Calculated properties

Q: What does r2SCAN+U+rVV10 give for Mn$_{7}$Cl$_{12}$ (space group #164)?
A: The atomic volume is 23 Å3/atom.

Task: estimate the PBE result for LaC$_{4}$ (space group #55).
Answer: mass per unit volume 5.60 g/cm^3, E$_{coh}$ 7.07 eV atom⁻¹ and total density of states (TDOS) at E$_{F}$ 0.30 per eV per atom

Task: estimate the r2SCAN+rVV10 result for AlGeSe (space group #164).
Answer: atomic volume 24 Å3/atom

Task: estimate the r²SCAN result for LuRuGe (space group #62).
Answer: heat of formation -0.8 eV atom⁻¹

Task: estimate the r²SCAN result for GdAlB4 (space group Cmmm).
Answer: site magnetic moment (max.) 6.96 μB, magnetic polarization J 0.00 T, abs(P(E$_{F}$)) 0.0 % and energy advantage of parallel spin alignment over the best alternative arrangement -12 meV per magnetic atom

Q: What does HSE06 give for LiGeBO$_{4}$ (space group #82)?
A: The calculated E$_{g}$ (direct) is 6.99 eV.

Q: What does r²SCAN give for Ba$_{2}$B$_{6}$O$_{11}$ (space group #34)?
A: The net magnetic moment μ is 0.0 Bohr magnetons per atom.

Task: estimate the r2SCAN+U result for Li$_{2}$Ni$_{3}$Fe$_{2}$O$_{7}$ (space group #8).
Answer: mass per unit volume 5.47 g/cm^3 and E$_{compound}$ − E$_{competing}$ phases 9 meV atom⁻¹

Task: estimate the r2SCAN+rVV10 result for Cs$_{3}$Ag$_{2}$Cl$_{5}$ (space group #115).
Answer: net magnetic moment μ 0.0 Bohr magnetons per atom

Q: What does PBE give for calcium dihydride (CaH$_{2}$) (space group #225)?
A: The mass per unit volume is 1.75 g/cm^3 and the E$_{coh}$ is 2.69 eV atom⁻¹.
As measured, CaH2 (Pnma) has a density of 1.9 g/cm³ (298 K) and a cohesive energy of 2.75 eV per atom.

Q: What does r2SCAN+rVV10 give for CaCrCl$_{4}$ (space group #140)?
A: The mass per unit volume is 2.78 g/cm^3, the E$_{compound}$ − E$_{competing}$ phases is 33 meV atom⁻¹ and the E$_{coh}$ is 3.96 eV atom⁻¹.

Task: estimate the r2SCAN+U result for KMnWF$_{6}$ (space group #47).
Answer: net magnetic moment μ 0.0 Bohr magnetons per atom

Task: estimate the r²SCAN result for V$_{3}$Mn$_{4}$Sb (space group #229).
Answer: net magnetic moment μ 0.7 Bohr magnetons per atom

Task: estimate the r2SCAN+U result for Na2FeO4 (space group Cmcm).
Answer: site magnetic moment (max.) 1.40 μB, magnetic polarization J 0.00 T and energy advantage of parallel spin alignment over the best alternative arrangement -3 meV per magnetic atom

Q: What does PBE give for chromium selenide bromide (CrSeBr) (space group #109)?
A: The net magnetic moment μ is 1.0 Bohr magnetons per atom.

Task: estimate the r²SCAN result for Eu$_{2}$BeSi$_{3}$ (space group #191).
Answer: site magnetic moment (max.) 6.80 μB, magnetic polarization J 1.37 T, abs(P(E$_{F}$)) 59 % and energy advantage of parallel spin alignment over the best alternative arrangement 1 meV per magnetic atom

Task: estimate the r²SCAN result for Ca$_{2}$(CN$_{2}$)I$_{2}$ (space group #12).
Answer: electronic part of the relative permittivity at the r²SCAN level 3.44

Task: estimate the r²SCAN result for LiSeO3F (space group P1).
Answer: atomic volume 18 Å3/atom

Task: estimate the r2SCAN+rVV10 result for Li2CoBr4 (space group Cmmm).
Answer: calculated E$_{g}$ (direct) 1.40 eV

Task: estimate the r²SCAN result for VFeP (space group #62) (nonmagnetic calculation).
Answer: bulk modulus K 264 GPa

Task: estimate the r2SCAN+rVV10 result for TlMn$_{3}$O$_{6}$ (space group #12).
Answer: mass per unit volume 5.46 g/cm^3, E$_{compound}$ − E$_{competing}$ phases 47 meV atom⁻¹ and E$_{coh}$ 4.86 eV atom⁻¹

Task: estimate the r2SCAN+rVV10 result for KCdInAs$_{2}$ (space group #119).
Answer: mass per unit volume 5.06 g/cm^3, E$_{compound}$ − E$_{competing}$ phases 56 meV atom⁻¹ and E$_{coh}$ 2.63 eV atom⁻¹

Q: What does r²SCAN give for Hf$_{3}$TeS$_{5}$ (space group #156)?
A: The heat of formation is -1.6 eV atom⁻¹.

Q: What does HSE06 give for CsLiI2 (space group P4/nmm)?
A: The calculated E$_{g}$ (direct) is 4.88 eV, the mass per unit volume is 3.84 g/cm^3 and the E$_{compound}$ − E$_{competing}$ phases is 13 meV atom⁻¹.